We ran HSE06-D3(BJ)//r2SCAN+rVV10 on H2 adsorbed on a full inhibitor layer of methanesulfonic acid (bound by MeSO3H + OH* → CH3SO3* + H2O; 3.4 per nm²) on amorphous SiO2 with 4.1 OH/nm² (1.45 nm² cell) (remark: r2SCAN+rVV10 missed its lab check on layers' densities and losses; one patch of a glass that a learned potential made; the slab has a lower form) and found that its non-dissociative adsorption energy (negative if bound) is -0.12 eV. We ran optB88-vdW//r2SCAN+rVV10 on HfCl4 adsorbed on a full inhibitor layer of CF3COOH (bound by CF3COOH + NH2* → C2O2F3* + NH3; 3.4 per nm²) on non-crystalline Si3N4 with 4.3 surface NH2 and 4.3 surface NH per square nanometer (1.16 nm² cell) (remark: not checked against measurements; one patch of a glass that a learned potential made; the slab has a lower form) and found that its non-dissociative adsorption energy (negative if bound) is -1.00 eV. When bis(ethylcyclopentadienyl)ruthenium adsorbed on a full inhibitor layer of methanesulfonic acid (bound by MeSO3H → CH3SO3* + ½ H2; 5.7 per nm²) on Ru(0001) (clean surface) (1.57 nm² cell) is calculated with optB88-vdW//r2SCAN+rVV10 (remark: not checked against measurements; the reference layer relaxed to a lower form), the non-dissociative adsorption energy (negative if bound) is -0.98 eV. We ran optB88-vdW//r2SCAN+rVV10 on (cyclopentadienyl)tris(dimethylamido)hafnium adsorbed on a full inhibitor layer of benzaldehyde (bound by benzaldehyde → C7H5O* + ½ H2; 2.0 per nm²) on W(110) (clean surface) (1.48 nm² cell) (remark: not checked against measurements) and found that its non-dissociative adsorption energy (negative if bound) is -1.02 eV.